Computed values

- CdS2Zn [P3m1], -3% equibiaxial strain in (11-20): PBE (remark: without LO-TO splitting) highest-frequency Γ mode without LO–TO splitting 325 cm^-1
- Bi2CdGe [P-4m2]: PBE density of states within about 0.2 eV of the Fermi energy 0.514 states/eV per atom
- K4Ag2AsBi [Amm2]: PBEsol (remark: doubtful) εs 13
- Al3As2InP2 [P3m1]: PET-OMAD-S (machine-learned potential) ΔHf -0.4 eV atom⁻¹
- Cu [I4/mmm]: LDA D_calc 9.561 g/cc, mean NN distance 2.433 Å, cell length a 2.886 Å, c lattice constant 2.649 Å, smallest separation between any copper atom and another atom 2.433 Å [experiment: Cu (phase not stated): density 8.96 g/cm³ (cubic)]
- Ti2P [P-62m]: SevenNet-0 (machine-learned potential) mean atomic volume 15 Å³/atom
- α-MnTe, under uniaxial strain of -0.5% in the [1-100] direction: PBEsol total magnetic moment per atom 0.0 μ_B/atom
- AsIn4PSb2 [R3m]: SevenNet-0 (machine-learned potential) lowest ω_opt(Γ) (< 0 if imaginary) 25.40 cm^-1
- wurtzite AsIn: PBEsol (remark: doubtful) VRH shear modulus G 24.01 GPa, Hill Young's modulus EH 62.95 GPa, elastic stiffness coefficient c11 89.22 GPa, elastic stiffness coefficient c12 44.92 GPa, elastic stiffness coefficient c13 30.62 GPa, elastic stiffness coefficient c33 108.6 GPa [experiment: AsIn (F-43m): shear modulus 30.5 GPa (isotropic average), Young's modulus 74 GPa]
- HfSe2 [P6_3/mmc]: LDA VRH shear modulus G 17.73 GPa, Hill Young's modulus EH 47.19 GPa, Poisson's ratio (Hill) 0.330
- AlAs3Ga2 [Imm2], under uniaxial strain of -1.6% in the [010] direction: PBEsol maximum first-shell bond length around arsenic 2.464 Å, strain averaged over the two transverse directions 0.391 %
- HfO2 [P2_1/c], with the lattice vectors of TiO2: HSEsol calculated smallest valence-to-conduction band gap at the same k-point 6.250 eV [experiment: unstrained HfO2 (phase not stated): smallest direct gap 5.9 eV]